First-principles data

r2SCAN+U gives BaPu2Cl8 (Cm) a μ_Pu of 4.77 Bohr magnetons.